aqueous [Hf(C7H4O3)(OH)4]²⁻, octahedral, singlet, ligand bound by 1 carboxyl O and 1 phenolic O; ligand, in any protonation state: salicylate
functional: ωB97M-V/SMD//B3LYP-D4 with no outer waters
WBO for the Hf–phenolic O bond of the ligand: 0.52
Hf–O(carboxyl) Wiberg bond index: 0.43
Hf–OH Wiberg bond index (min): 0.66
maximum Hf–OH Wiberg bond index: 0.71